DFT results

La5C2I9 [P-1] by r2SCAN+rVV10 => atomic volume 38 Å³/atom
RbPdAuCl4 [P21/c] by DFT-r2SCAN => ρ_calc 4.44 g/cc, energy relative to competing phases 37 meV per atom, E_coh 2.95 eV/atom